DFT results

| Formula | Space group | Case | Method | Result |
|---|---|---|---|---|
| Pt₂HfB | P6₂22 | - | r2SCAN meta-GGA | magnetic moment per atom 0.00 μB/atom |
| V₂CrO₄ | I4₁md | - | r2SCAN meta-GGA | formation energy -2.42 eV/atom |
| spinel V₂LiO₄ | - | element: Li | r²SCAN+U | mean binding energy of lithium in the interstices 2.41 eV/atom; V_avg for Li intercalation 2.41 V; relative volume change on filling with lithium 2.2 %; energy above the convex hull of competing phases when fully loaded with lithium -41 meV atom⁻¹; maximum lattice strain upon complete lithium intercalation 1.9 % |
| SnAg₂Cl₆ | P-31c | - | r²SCAN+rVV10 | crystal density 4.16 g cm⁻³; atomisation energy per atom 2.94 eV/atom |